Crystal & Symmetry & Case & Method & Result \\
\hline
As$_{2}$SSe$_{2}$ & #166 & ε$_{biax}$ = -1.5% in the (0001) plane & LDA & lowest Γ-point phonon frequency excluding acoustic modes (imaginary reported as negative) 67.02 cm^-1 \\
α′-CoFe & - & ε$_{biax}$ = -3% in the (111) plane & EAM (force field) & lowest Γ-point phonon frequency excluding acoustic modes (imaginary reported as negative) 270.0 cm^-1 \\
Cs$_{2}$NaAsBr$_{6}$ & #225 & - & PBEsol & lowest Γ-point phonon frequency excluding acoustic modes (imaginary reported as negative) 10.43 cm^-1 \\
GeH$_{3}$Cl & #36 & at p = 4 GPa & r2SCAN+D3(BJ) & lowest Γ-point phonon frequency excluding acoustic modes (imaginary reported as negative) 62.49 cm^-1 \\
In2Ga2AsP2Sb & P2 & at 1 GPa & SevenNet-l3i5 (machine-learned potential) & lowest Γ-point phonon frequency excluding acoustic modes (imaginary reported as negative) 63.30 cm^-1 \\
Sn3S4Se2 & C2/m & - & LDA & lowest Γ-point phonon frequency excluding acoustic modes (imaginary reported as negative) 47.32 cm^-1 \\
Sr4SbBiO & I4mm & - & PET-MAD-S 1.6 (machine-learned potential) & lowest Γ-point phonon frequency excluding acoustic modes (imaginary reported as negative) 60.60 cm^-1; κ$_{l}$,avg (300 K) 2.201 W/m-K; lattice contribution to the thermal conductivity normal to the c axis at 300 K 2.713 W/m-K; c-axis κ$_{lat}$ at 300 K 1.177 W/m-K; average lattice thermal conductivity of the isotopically pure crystal at 300 K 2.206 W/m-K \\
NbMoRh2Al4 & P-4m2 & - & PET-OMat-S (machine-learned potential) & lowest Γ-point phonon frequency excluding acoustic modes (imaginary reported as negative) 95.05 cm^-1 \\